Computed values

formula & symmetry & theory & DOS near E_F (about ±0.4 eV) [states/eV per atom] \\
\hline
NbSn₃Se₈ & P2/m & HSE06+D3(BJ) & 0.168 \\